Computed values

| formula | symmetry | system | lab value | method | remark | result |
|---|---|---|---|---|---|---|
| ZrOHCl | Pmm2, orthorhombic | +1.6% biaxial strain in (001), no Poisson relaxation | - | CHGNet 0.3.0 (machine-learned potential) | doubtful: it relaxed to a cell whose proportions differ from the given one's by over 8% | E(ε) − E(0) 2.363 meV per atom; average in-plane normal stress (+ tensile, − compressive) 1.753 GPa |
| SnSb₂Se₂Te₂ | R3̄m, rhombohedral | +0.8% equibiaxial strain in (0001) | - | GGA-PBEsol | - | volume per atom 28 Å³ per atom |
| ZrMoN2 | P-6m2 | at 2.5 GPa | - | GGA-PBEsol | - | calculated band gap 0.0 eV |
| NiPdGe₂ | Pmc2₁, orthorhombic | - | - | PET-OMat-S (machine-learned potential) | - | formation energy per atom -0.4 eV per atom |
| Fe2CoPt5Ni2 | P4mm | - | - | PET-OMat-S (machine-learned potential) | without LO-TO splitting | highest-frequency Γ mode without LO–TO splitting 246 cm^-1 |
| Sn2GeSiO8 | Cmm2 | - | - | GGA-PBE | doubtful: it includes the strain energy of another functional's geometry | formation energy per atom -1.8 eV per atom |
| Ga₄W | Immm, orthorhombic | - | - | MACE-MPA-0 (machine-learned potential) | doubtful: it relaxed to a cell whose proportions differ from the given one's by over 8% | formation energy per atom 0.2 eV per atom |
| WTi | Pm3̄m, cubic | uniaxial strain ε = +1.2% along [111] | - | r²SCAN | - | electronic DOS in a window of about ±0.2 eV centered on the Fermi energy 1.611 states/eV per atom; Fermi velocity averaged over the Fermi surface 4.607 10⁵ m/s; E(ε) − E(0) 1.150 meV per atom; stress along the uniaxial loading direction (positive for tension) 1.993 GPa |
| hexagonal gallium phosphide | - | uniaxial strain ε = -1.6% along [0001] | - | GGA-PBEsol | - | mean transverse normal strain 0.278 % |
| NbTaC2 | P4/mmm | - | - | PW91 | without LO-TO splitting | highest-frequency Γ mode without LO–TO splitting 610 cm^-1 |
| face-centered cubic gold | - | - | bulk modulus = 173.2 GPa (fcc, 293 K) | GGA-PBEsol | - | bulk modulus B_0 175 GPa |
| Ag₂Co₂MnMg | P2₁/m, monoclinic | uniaxial strain ε = -2.25% along [001] | - | GGA-PBE | - | magnetic moment per atom 0.9 μB/atom |